Q: What does r²SCAN give for Zr2Fe2Al (space group Cmmm)?
A: The volume is 17.1 A^3/atom.

Task: estimate the r2SCAN+rVV10 result for Br3CsTl (space group R-3, No. 148).
Answer: calculated smallest same-k valence-to-conduction gap with SOC 1.24 eV